At the PBEsol + Landauer transport level, O at the Σ19 (116)[1-10] symmetric tilt grain boundary in bcc W (interstitial, 3.23 solute atoms per nm²) (remark: the same calculation in r2SCAN missed its lab check on pure metals' clean boundaries; the functionals differ widely on the added resistance; may not be converged) shows a ΔγGB (specific resistance change from the clean GB) of 0.070 fΩ m², a resistance-area product of 1.26 fΩ m², an average probability of electron reflection of 54.6 % and a Landauer–Büttiker conductance per unit area of 0.4348 ×10¹⁵ S/m². According to r2SCAN + Landauer transport, Ru substituting for Ni at the Σ7 (321)[-111] symmetric tilt grain boundary in CsCl-type NiAl (3.26 solute atoms per nm²) (remark: this method missed its lab check on pure metals' clean boundaries; may not be converged) has a ΔγGB (specific resistance change from the clean GB) of 0.22 fΩ m², a resistance-area product of 0.959 fΩ m², an average probability of electron reflection of 50.1 % and a Landauer–Büttiker conductance per unit area of 0.5220 ×10¹⁵ S/m². At the LAK + Landauer transport level, O at the symmetric Σ9 (114)[1-10] tilt GB in Ir (fcc) (dopant on Ir site, 3.19 dopant atoms/nm²) (remark: the same calculation in r2SCAN missed its lab check on pure metals' clean boundaries; a lower structure may exist; may not be converged) shows a ΔγGB (specific resistance change from the clean GB) of 0.196 fΩ m², a resistance-area product of 0.766 fΩ m², an average probability of electron reflection of 60.7 % and a Landauer–Büttiker conductance per unit area of 0.7930 ×10¹⁵ S/m². At the PBEsol + Landauer transport level, the Mn-containing Σ7 (0001) CSL twist boundary in hcp Ru (dopant on Ru site, 0.75 dopant atoms/nm²) (remark: the same calculation in r2SCAN missed its lab check on pure metals' clean boundaries; what a magnetic solute adds depends strongly on the functional; may not be converged) shows a ΔγGB (specific resistance change from the clean GB) of 0.016 fΩ m², a resistance-area product of 0.641 fΩ m², an average probability of electron reflection of 51.8 % and a Landauer–Büttiker conductance per unit area of 0.8081 ×10¹⁵ S/m².